Calculated properties

amorphous HfO2/amorphous In2O3 heterostructure, O vacancy with added 2 H (charge +4; 5.2 Å into the amorphous In2O3 from the interface; nearest its centre are O at 1.7 Å, In at 1.8 Å and O at 1.9 Å) in a stack | PBEsol on HSE06 geometries (remark: atoms' shifts narrowly missed their lab check; one small model of the interface; includes a wider rearrangement of the stack; an unsure alignment; the passivant doesn't stay bonded at the defect) | initial-state O 1s binding-energy shift caused by the defect (one atom 1.7 Å from the defect's centre): 0.58 eV | initial-state In 3d binding-energy shift caused by the defect (one atom 1.8 Å from the defect's centre): 0.41 eV | initial-state O 1s binding-energy shift caused by the defect (one atom 1.9 Å from the defect's centre): 0.82 eV | initial-state In 3d binding-energy shift caused by the defect (one atom 2.1 Å from the defect's centre): 0.32 eV | initial-state O 1s binding-energy shift caused by the defect (one atom 2.3 Å from the defect's centre): 0.67 eV | initial-state In 3d binding-energy shift caused by the defect (one atom 2.6 Å from the defect's centre): -0.18 eV
amorphous HfO2/amorphous InGaZn4O7 heterostructure, O vacancy with added N (charge +1; 0.2 Å into the amorphous HfO2 from the interface; nearest its centre are N at 0.0 Å, O at 1.5 Å and Ga at 1.9 Å) in a stack | PBEsol on HSE06 geometries (remark: atoms' shifts narrowly missed their lab check; one small model of the interface) | initial-state O 1s binding-energy shift caused by the defect (mean over 2 atoms 3.0 Å from the defect's centre): 0.14 eV | initial-state O 1s binding-energy shift caused by the defect (one atom 3.1 Å from the defect's centre): 0.10 eV | initial-state O 1s binding-energy shift caused by the defect (mean over 2 atoms 3.2 Å from the defect's centre, the lower in value of 2 sorts there): 0.17 eV | initial-state O 1s binding-energy shift caused by the defect (one atom 3.2 Å from the defect's centre, the higher in value of 2 sorts there): 0.41 eV | initial-state O 1s binding-energy shift caused by the defect (one atom 3.3 Å from the defect's centre): -0.10 eV | initial-state Hf 4f binding-energy shift caused by the defect (one atom 3.4 Å from the defect's centre): 0.30 eV
1L WS2 covered by amorphous HfO2, O dangling bond (backed by one Hf) (charge +1; 2.5 Å into the amorphous HfO2 from the interface; nearest its centre are O at 0.0 Å, O at 1.4 Å and Hf at 2.0 Å) in a stack | PBEsol on HSE06+D3(BJ) geometries (remark: atoms' shifts narrowly missed their lab check; one small model of the interface; atoms move off their sites) | initial-state O 1s binding-energy shift caused by the defect (one atom 0.0 Å from the defect's centre): 2.01 eV | initial-state O 1s binding-energy shift caused by the defect (one atom 1.4 Å from the defect's centre): 2.81 eV | initial-state Hf 4f binding-energy shift caused by the defect (one atom 2.0 Å from the defect's centre): 0.22 eV | initial-state O 1s binding-energy shift caused by the defect (one atom 2.6 Å from the defect's centre, the lower in value of 2 sorts there): -0.14 eV | initial-state O 1s binding-energy shift caused by the defect (one atom 2.6 Å from the defect's centre, the higher in value of 2 sorts there): 0.27 eV | initial-state O 1s binding-energy shift caused by the defect (one atom 2.7 Å from the defect's centre): 0.28 eV
amorphous HfO2 on amorphous SiO2, O vacancy with added H (charge +3; 0.9 Å into the amorphous HfO2 from the interface; nearest its centre are H at 0.0 Å, O at 1.0 Å and O at 2.3 Å) in a stack | PBEsol on HSE06 geometries (remark: atoms' shifts narrowly missed their lab check; one small model of the interface; includes a wider rearrangement of the stack; atoms move off their sites; the passivant doesn't stay bonded at the defect) | initial-state O 1s binding-energy shift caused by the defect (one atom 1.0 Å from the defect's centre): 1.30 eV | initial-state O 1s binding-energy shift caused by the defect (one atom 2.3 Å from the defect's centre): 0.81 eV | initial-state Hf 4f binding-energy shift caused by the defect (one atom 2.7 Å from the defect's centre): 0.68 eV | initial-state Hf 4f binding-energy shift caused by the defect (one atom 2.8 Å from the defect's centre): 0.36 eV | initial-state O 1s binding-energy shift caused by the defect (one atom 2.8 Å from the defect's centre): 0.49 eV | initial-state Hf 4f binding-energy shift caused by the defect (one atom 2.9 Å from the defect's centre): 0.54 eV
(001) silicon with Hf0.5Zr0.5O2 over an interlayer of SiO2, O vacancy (charge +2; 1.7 Å into the amorphous SiO2 from the SiO2/Hf0.5Zr0.5O2 interface nearest the channel's lower face; nearest its centre are O at 2.4 Å, Si at 2.5 Å and O at 2.6 Å) in a stack | PBEsol on HSE06 geometries (remark: atoms' shifts narrowly missed their lab check; one small model of the interface) | initial-state O 1s binding-energy shift caused by the defect (one atom 2.4 Å from the defect's centre): 0.93 eV | initial-state Si 2p binding-energy shift caused by the defect (one atom 2.5 Å from the defect's centre): 0.86 eV | initial-state O 1s binding-energy shift caused by the defect (one atom 2.6 Å from the defect's centre, the lower in value of 2 sorts there): 0.49 eV | initial-state O 1s binding-energy shift caused by the defect (one atom 2.6 Å from the defect's centre, the higher in value of 2 sorts there): 0.85 eV | initial-state Si 2p binding-energy shift caused by the defect (one atom 2.6 Å from the defect's centre): 0.40 eV | initial-state O 1s binding-energy shift caused by the defect (one atom 2.7 Å from the defect's centre): 0.54 eV
amorphous Al2O3/amorphous InGaZn4O7 heterostructure, O vacancy with added N (charge -1; 5.3 Å into the amorphous Al2O3 from the interface; nearest its centre are N at 0.0 Å, Al at 1.8 Å and Al at 1.8 Å) in a stack | PBEsol on HSE06 geometries (remark: atoms' shifts narrowly missed their lab check; one small model of the interface) | initial-state O 1s binding-energy shift caused by the defect (one atom 2.8 Å from the defect's centre): -0.36 eV | initial-state O 1s binding-energy shift caused by the defect (one atom 2.9 Å from the defect's centre): -0.44 eV | initial-state Al 2p binding-energy shift caused by the defect (one atom 3.0 Å from the defect's centre): -0.31 eV | initial-state O 1s binding-energy shift caused by the defect (mean over 2 atoms 3.0 Å from the defect's centre, the 3rd highest in value of 3 sorts there): -0.48 eV | initial-state O 1s binding-energy shift caused by the defect (one atom 3.0 Å from the defect's centre, the 2nd highest in value of 3 sorts there): -0.33 eV | initial-state O 1s binding-energy shift caused by the defect (one atom 3.0 Å from the defect's centre, the highest in value of 3 sorts there): -0.19 eV
SiO2 on Si(110), Si dangling bond (backed by two O and one Si) with Sb in place of the Si (charge 0; 1.7 Å into the amorphous SiO2 from the interface; nearest its centre are Sb at 0.0 Å, O at 1.9 Å and O at 1.9 Å) in a stack | PBEsol on HSE06 geometries (remark: atoms' shifts narrowly missed their lab check; one small model of the interface) | initial-state O 1s binding-energy shift caused by the defect (mean over 2 atoms 1.9 Å from the defect's centre): -0.34 eV | initial-state Si 2p binding-energy shift caused by the defect (one atom 2.6 Å from the defect's centre): 0.12 eV | initial-state O 1s binding-energy shift caused by the defect (one atom 3.2 Å from the defect's centre): 0.13 eV | initial-state O 1s binding-energy shift caused by the defect (one atom 3.3 Å from the defect's centre): 0.14 eV | initial-state Si 2p binding-energy shift caused by the defect (mean over 2 atoms 3.4 Å from the defect's centre): -0.25 eV | initial-state O 1s binding-energy shift caused by the defect (one atom 3.5 Å from the defect's centre): 0.10 eV
amorphous HfO2/amorphous Al2O3 heterostructure, O vacancy with added H (charge +1; 0.5 Å into the amorphous HfO2 from the interface; nearest its centre are H at 0.0 Å, Hf at 1.9 Å and O at 2.7 Å) in a stack | PBEsol on HSE06 geometries (remark: atoms' shifts narrowly missed their lab check; one small model of the interface; includes a wider rearrangement of the stack; atoms move off their sites) | initial-state O 1s binding-energy shift caused by the defect (one atom 3.2 Å from the defect's centre, the lower in value of 2 sorts there): 0.12 eV | initial-state O 1s binding-energy shift caused by the defect (one atom 3.2 Å from the defect's centre, the higher in value of 2 sorts there): 0.20 eV | initial-state Al 2p binding-energy shift caused by the defect (one atom 3.3 Å from the defect's centre): 0.11 eV | initial-state O 1s binding-energy shift caused by the defect (one atom 3.4 Å from the defect's centre): -0.19 eV